compound; symmetry; system; method; result
Ti₂CuAl₃; Cm, No. 8; under biaxial strain of -1.5% in the (010) plane; EAM (force field); "energy relative to the unstrained cell 2.158 meV/atom; mean in-plane stress, positive in tension -1.476 GPa"
Zn₂TeSe; P4̄m2, No. 115; under biaxial strain of +0.5% in the (100) plane; DFT (PBE); "energy relative to the unstrained cell 0.390 meV/atom; mean in-plane stress, positive in tension 0.471 GPa"
Al₄PAs₂Sb; Pm, No. 6; uniaxial ε_[001] = +2.4%, ε_⊥ = 0; GFN1-xTB (tight binding); "energy relative to the unstrained cell 4.102 meV/atom; uniaxial stress, positive in tension 2.333 GPa"
Ge₃Si₅; Amm2, No. 38; uniaxial ε_[010] = -2.4%, ε_⊥ = 0; r2SCAN meta-GGA; "energy relative to the unstrained cell 7.156 meV/atom; uniaxial stress, positive in tension -4.628 GPa"